First-principles data

We ran HSE06 on substitutional manganese on the molybdenum site in 2H-molybdenum disulfide (remark: less sure for a partly filled d or f shell; a charge may not be stable; this method missed its lab check) and found that its (2-/-) defect level above the top of the valence band is 1.36 eV and its (2-/-) defect level below the bottom of the conduction band is 0.09 eV.
When C on S's site in 2H-WS2 (P63/mmc) is calculated with r²SCAN+rVV10 with HSE06 band edges, the acceptor ionization energy (-/0) is 0.65 eV and the (-/0) defect level below the bottom of the conduction band is 0.93 eV.
When substitutional molybdenum on the yttrium site in YAG (YAG) is calculated with r²SCAN with HSE06 band edges (remark: less sure for a partly filled d or f shell; the host's gap may be too narrow), the (+/2+) defect level above the top of the valence band is 2.20 eV, the (+/2+) defect level below the bottom of the conduction band is 4.05 eV, the (0/+) defect level above the top of the valence band is 4.03 eV, the donor ionization energy (0/+) is 2.22 eV, the acceptor ionization energy (-/0) is 5.61 eV and the (-/0) defect level below the bottom of the conduction band is 0.64 eV.
We ran dielectric-dependent range-separated hybrid r²SCAN on Be substituting for Sn in free-standing monolayer 1T-SnS2 (remark: such values missed their lab check) and found that its (2-/0) defect level above the top of the valence band is 2.71 eV, its (2-/0) defect level below the bottom of the conduction band is 0.87 eV and its ε(0/-2) vs. vacuum is -5.32 eV.
When In on Si's site in β-Si3N4 (P63/m) is calculated with DD-RSH-CAM (remark: a lower state may be missing; this method missed its lab check), the acceptor ionization energy (-/0) is 1.36 eV and the (-/0) defect level below the bottom of the conduction band is 5.53 eV.
We ran r2SCAN on amorphous indium gallium oxide (In:Ga = 1:2 in atomic ratio) with interstitial oxygen (site with a peroxide configuration at q = 0, O–Ga and O–In bonds of 1.95 and 2.36 Å on one O and 1.91 and 2.17 Å on the other, respectively) (remark: a learned potential made the glass; not checked against measurements, and a related check on crystals missed; one site in one model; includes a lasting rearrangement of the glass) and found that its (2-/0) defect level above the top of the valence band is 0.55 eV.
When yttrium adatom on free-standing monolayer hexagonal BN is calculated with r²SCAN+rVV10 (remark: such values missed their lab check), the (+/2+) defect level above the top of the valence band is -1.11 eV, the ε(+2/+1) vs. vacuum is -7.15 eV, the (0/+) defect level above the top of the valence band is 2.11 eV and the ε(+1/0) vs. vacuum is -3.93 eV.
We ran DD-r²SCAN on a defect pair of substitutional arsenic on the nitrogen site and a gallium vacancy in gallium nitride (GaN) (overall spin moment 1 μB when the defect charge is -2, 0 μB when it is -3) and found that its (3-/2-) defect level above the top of the valence band is 3.21 eV and its (3-/2-) defect level below the bottom of the conduction band is 0.48 eV.